DFT results

| Compound | Case | Functional | Remark | Mixing energy relative to isostructural BiSb3Se2Te4 and BiSb3Se2S4 sheets [meV per atom] |
|---|---|---|---|---|
| BiSb3Se2TeS3 | 2D sheet | PW91 | doubtful: it includes the strain energy of another functional's geometry | 3.683 |